{"compound": "copper(II) hexafluoroantimonate (CuSb2F12)", "space_group": "P-1", "system": "(001) surface, top layer F, then F and SbF", "method": "r2SCAN+rVV10", "calculated E_gap at the surface [eV]": 1.23}
{"compound": "inverse trirutile Cr2TeO6", "system": "(001) surface, top layer half a layer of TeO2, then CrO2", "method": "r2SCAN+U", "occupied surface-state level above the bulk VBM [eV]": 0.34, "lowest empty surface level below the bottom of the conduction band [eV]": 0.61, "directionally averaged tensile surface stress [N/m]": 0.9}
{"compound": "α-quartz SiO2", "space_group": "P3221", "system": "Ge on Si's site next to a vacancy of O", "method": "DFT-HSE06", "total spin moment for q = 0 [Bohr magnetons]": 0}
{"compound": "perovskite CrInO3", "method": "r2SCAN+U", "atomic volume [Å³/atom]": 11}
{"compound": "ZrHfVSi (Zr fraction 0.75)", "space_group": "P4/nmm", "system": "disordered solid solution", "method": "DFT-r2SCAN", "formation energy [eV atom⁻¹]": -0.8}
{"compound": "Ag2Te2S", "space_group": "C2/m", "system": "(100) surface, top layer Te, then Ag", "method": "r2SCAN+rVV10", "work function [eV]": 4.3}
{"compound": "C6H6AgNO3S", "space_group": "P2_1/c", "system": "F substituting for O (F_O), on the 4e position, fractional coordinates 0.11, 0.5, 0.76", "method": "DFT-HSE06", "E(−1/+1) - E_VBM [eV]": 1.77, "E_CBM - E(−1/+1) [eV]": 2.46}
{"compound": "SrVO6P", "space_group": "P2_1/c", "system": "(001) surface, top layer O, then Sr", "method": "DFT-r2SCAN", "outward relaxation of surface O atoms relative to the slab center [Å]": 0.59}
{"compound": "RhSc2B6", "space_group": "Pbam", "system": "(041) surface, top layer B, then RhB2", "method": "DFT-r2SCAN", "surface energy σ [J/m2]": 2.2}
{"compound": "ZnCdS2", "space_group": "Pmc2_1", "system": "(100) surface, top layer ZnS, then CdS, from the bulk band edges", "method": "DFT-r2SCAN", "conduction band minimum below the vacuum level [eV]": 4.4}
{"compound": "black phosphorus", "system": "H at an interstitial site (H_i)", "method": "r2SCAN+rVV10 with HSE06 band edges", "E(0/+1) - E_VBM [eV]": 0.28, "E_CBM - E(0/+1) [eV]": 0.13}
{"compound": "Bi2Ba2O7", "space_group": "Imma", "system": "Ba-on-Bi antisite (Ba_Bi), Wyckoff position 4d (0.25, 0.25, 0.75)", "method": "r2SCAN with HSE06 band edges", "number of unpaired electrons in the +1 charge state": 2, "number of unpaired electrons in the 0 charge state": 1}